According to HSE06 hybrid DFT, BiCm3O3 (space group C2/m) has a calculated band gap of 0.50 eV.
At the HSE06 hybrid DFT level, C2 Fe1 N2 Sr2 (space group Ibam) shows a calculated band gap of 1.46 eV.
At the r2SCAN+U level, Am2 O8 Ti3 (space group C2/m) shows a calculated band gap of 0.00 eV.
At the HSE06 hybrid DFT level, Fr1 Hf1 K1 O3 (space group Cmcm) shows a calculated band gap of 4.68 eV.
According to r2SCAN meta-GGA, GdBi2O4F (space group P4/mmm) has a calculated band gap of 1.49 eV.
According to HSE06 hybrid DFT, ScGe2TaO8 (space group I-4m2) has a calculated band gap of 5.57 eV.
At the HSE06 hybrid DFT level, Al2 Ba5 Si7 (space group C2/m) shows a calculated band gap of 0.00 eV.
At the HSE06 hybrid DFT level, Fe1 Nb1 Te2 (space group P2_1/c) shows a calculated band gap of 0.00 eV.
According to HSE06 hybrid DFT, K2BaS12O12 (space group P2/c) has a calculated band gap of 3.95 eV.
At the HSE06 hybrid DFT level, Cs2 F8 Ni3 (space group C2/m) shows a calculated band gap of 5.98 eV.
At the r2SCAN+rVV10 level, Al1 Cs2 Li1 Sb2 (space group Ibam) shows a calculated band gap of 1.33 eV.
According to r2SCAN+rVV10, C14H14OSe (space group P-1) has a calculated band gap of 3.63 eV.